First-principles data

crystal  symmetry  system  functional  remark  result  measured
V2CS2  P-3m1, trigonal  -  LDA  -  density of states within about 0.4 eV of the Fermi level 0.368 states/eV per atom  -
(010) ZnNi2ScY surface  Imm2, orthorhombic  10.4 Å film  PBEsol  -  work function 3.90 eV  -
(100) SnCuAg surface  I4/mmm, tetragonal  4.1 Å film  PBEsol  doubtful: the cells may differ in a second way, such as a distortion that only some of them made, so their differences needn't come from the stated change  density of states within about 0.2 eV of the Fermi level 0.518 states/eV per atom  -
Rh3Cr2  I4/mmm, tetragonal  neutral O interstitial, 25-atom cell, Cr-rich  PBEsol  -  defect formation energy -1.38 eV  -
(100) AlZn2Sc2 surface  P4/mbm, tetragonal  6.7 Å film  PBEsol  -  surface energy 1.56 J/m²  -
GaCuBr4  I-4, tetragonal  Te substitutional on Br, 1 in 20  r2SCAN+rVV10  doubtful: the result may have an error that comes from the set-up or the analysis  largest spin moment on one atom 0.323 μB  -
(110) Al4PtRh3 surface  P4/mmm, tetragonal  8.3 Å film  r2SCAN  -  computed band gap 0.00 eV  -
Pt3Rh4Fe2  C2/m, monoclinic  -  LDA  not the ground state  computed band gap 0.00 eV  -
Mo2V9ZrSi4  P1, triclinic  far pair  HSE06  doubtful: it includes the strain energy of another functional's geometry  interaction energy of the pair (negative for attraction) -0.518 eV  -
(001) ZnHf2C surface  Cmcm, orthorhombic  8.9 Å film  r2SCAN  -  surface energy 1.86 J/m²  -
SnPSe3  P21/c, monoclinic  Bi substitutional on Se (site 2 of 3), 1 in 24  PBEsol  -  computed widest gap near the Fermi level 0.552 eV; computed gap between filled and empty levels 0.000 eV  undoped SnPSe3 (P21/c): band gap = 1.73 eV (single crystal)
Zr3MgC2  P63/mmc, hexagonal  neutral Mg vacancy defect, 36-atom cell  optPBE-vdW  -  density of states within about 0.4 eV of the Fermi level 0.555 states/eV per atom  -
Zr4GaGeC2  P-6m2  neutral Ge vacancy, 32-atom cell  PBEsol  -  density of states within about 0.4 eV of the Fermi level 0.416 states/eV per atom  -
AgCo2Ir  R-3m, rhombohedral  -  r2SCAN  -  net moment 0.96 μB per atom  -
Cu3Pd4As  I4/mmm, tetragonal  Ga substitutional on As, 1 in 4  r2SCAN  -  lattice constant a 4.358 Å; lattice constant c 11.46 Å; mean distance from the doped site to its 14 nearest neighbours 2.781 Å; change in volume per atom -0.503 %  -
Ti3Sn  Pm-3m  Bi substituting for Sn, 1 in 8  vdW-DF2  -  substitution energy 0.76 eV  -